DFT results

AgZn5 in Cmmm, No. 65, (001) biaxial strain, ε_∥ = +2.4%, ε_⊥ = 0 by PBEsol => DOS near E_F (about ±0.2 eV) 0.295 states/eV per atom, average in-plane stress (tensile positive) 4.480 GPa
C10H12O8 in P-1, No. 2 by mBJ => theoretical lowest direct band-gap energy E_dir 4.186 eV
TiNi2Al in P4/mmm by PET-OMat-S (machine-learned potential) (remark: without LO-TO splitting) => ω_max(Γ) 339 cm⁻¹
IrSn2 in Fm-3m, No. 225 by HLE17 => DOS near E_F (about ±0.2 eV) 0.405 states/eV per atom, average band velocity magnitude at E_F 8.062 10⁵ m/s